DFT results

formula	space group	case	functional	remark	result	measured
Mg2Ge2Se3Te3	Cm	-	r2SCAN+rVV10	-	density of states within about 0.2 eV of the Fermi level 0.110 states/eV per atom	-
Ti$_{4}$C$_{3}$As	R-3m	-	r²SCAN	-	volume 12 Å³/atom	-
CeRu2As2 (cerium ruthenium arsenide)	I4/mmm, No. 139	under biaxial strain of +2% in the (001) plane, other dimensions fixed	GGA-PBEsol	-	mean distance to the nearest neighbour 2.609 Å; shortest distance from Ru to its first shell of neighbours 2.445 Å; longest distance from Ru to its first shell of neighbours 2.445 Å	-
Pb2SbTe2Se	Pm	-	r2SCAN+rVV10	-	mean distance from the Pb site to its first shell of neighbours 3.159 Å	-
Ga$_{4}$Al$_{2}$N$_{5}$P	Cm	at 6 GPa	LAK	-	calculated smallest direct gap 0.973 eV	-
Na$_{2}$TaNbO$_{6}$	Imm2	-	HSE06	doubtful	hole mass (harmonic mean over directions) 1.553 m_e	-
CuNiCl$_{3}$I	P1	-	LDA	not the ground state	density of states within about 0.2 eV of the Fermi level 0.815 states/eV per atom; spin polarisation near the Fermi level -31.39 %; largest spin moment on one atom 1.347 μB	-
Pb$_{2}$HfZrO$_{6}$	P4/mmm	-	rSCAN	doubtful	hole mass (harmonic mean over directions) 1.641 m_e	-
CaMoO4	P4/nbm	-	MS-PBEl	doubtful: it includes the strain energy of another functional's geometry	formation energy -2.4 eV/atom	CaMoO4 (I41/a): formation enthalpy -1544.6 kJ/mol (298 K)
Ba2RuZnN	P4/mmm	-	HSE06	-	lowest optical phonon at the zone centre (negative if imaginary) 26.62 cm⁻¹	-
HfO2	P42/nmc	+1.6% uniaxial strain along [110], other dimensions held	r²SCAN	doubtful	hole mass (harmonic mean over directions) 1.504 m_e	-
CeFeO3	R-3c	-	GGA-PBEsol	doubtful	density 7.423 g/cm³; mean distance to the nearest neighbour 2.018 Å; lattice constant a 5.470 Å; lattice constant c 12.64 Å; mean distance from the Ce site to its 9 nearest neighbours 2.543 Å	CeFeO3 (perovskite, Pnma): density 6.827 g/cm³ (from unit-cell volume)
Ag$_{5}$In$_{4}$	I4/mmm	-	PET-OMAD-S (machine-learned potential)	-	lowest optical phonon at the zone centre (negative if imaginary) 42.12 cm⁻¹	-
Hg$_{3}$Zn$_{4}$S$_{5}$Se$_{2}$	R3m	-	MACE-MPA-0 (machine-learned potential)	-	lowest optical phonon at the zone centre (negative if imaginary) 15.04 cm⁻¹	-
C$_{28}$H$_{30}$O$_{2}$S$_{2}$	P-1	at 1 GPa	LDA	-	calculated band gap 0.5 eV	-
Y4Si5Ge3	C2	-	SevenNet-l3i5 (machine-learned potential)	-	formation energy -0.5 eV/atom	-